With optB88-vdW//rev-vdW-DF2, we obtain for C$_{6}$H$_{6}$* dissociation to cyclo[CCHCHCHCHCH]* and H* over Ru(10-11) (remark: not checked against measurements) a reaction energy at infinite separation of the adsorbed species of -0.01 eV.
With rev-vdW-DF2, we obtain for the reaction Ti(CH3C(CH3)O)* → Ti* + CH3C(CH3)O* on Al-terminated γ-TiAl(110) (remark: this method puts whole depositions too far uphill) a reaction energy at infinite separation of the adsorbed species of 0.77 eV.
With optB88-vdW//r²SCAN+rVV10, we obtain for the reaction F* + RuO4 → RuO4F* (bound by one of its O in the place of that F) on amorphous Si$_{3}$N$_{4}$ bearing 4.3 fluorine atoms and 4.3 NH groups per square nanometer (1.16 nm² cell) (remark: not checked against measurements; its edge-sharing tetrahedra may be unusually reactive; one patch of a glass that a learned potential made; the slab has a lower form) a reaction energy to the adsorbed products, relative to the separated reactants of 0.73 eV.
With optB88-vdW//rev-vdW-DF2, we obtain for CH$_{3}$CNCH* dissociation to CH$_{2}$CNCH* + H* at the (111) surface of iridium (remark: not checked against measurements) a reaction energy at infinite separation of the adsorbed species of 0.00 eV.
Calculations on the elementary step *SiH$_{2}$N(C(CH$_{3}$)(NCH(CH$_{3}$)$_{2}$))(CH(CH$_{3}$)$_{2}$) → *SiH$_{2}$ + *iPr-amd on the Si termination of NiSi$_{2}$(111) (iPr-amd: N,N'-diisopropylacetamidinate) with r²SCAN+rVV10//rev-vdW-DF2 (remark: not checked against measurements) yield a reaction energy at infinite separation of the adsorbed species of 0.06 eV.
Calculations on CH$_{3}$F* → CH$_{3}$* + F* on Al/Ni-terminated NiAl(110) with RPBE//rev-vdW-DF2 (remark: not checked against measurements) yield a reaction energy at infinite separation of the adsorbed species of -0.82 eV.
With optB88-vdW//rev-vdW-DF2, we obtain for the surface reaction SiF$_{2}$N(CH$_{3}$)$_{2}$(ad) → N(CH$_{3}$)$_{2}$(ad) + SiF$_{2}$(ad) on Si-terminated MoSi$_{2}$(10-11) (hexagonal phase) (remark: not checked against measurements) a reaction energy at infinite separation of the adsorbed species of 0.11 eV.
With HSE06-D3(BJ)//r²SCAN+rVV10, we obtain for the reaction N-H* + RuCp2 → N-Ru(C5H5)* + CpH (RuCp2 = bis(cyclopentadienyl)ruthenium) on AlN(0001), with NH2 on three in four of the top Al atoms and NH3 on the rest (1.00 nm² cell) (remark: not checked against measurements; the gaseous product is hardly bound there; the polar slab has an unscreened field) a reaction energy to the adsorbed products, relative to the separated reactants of 3.14 eV.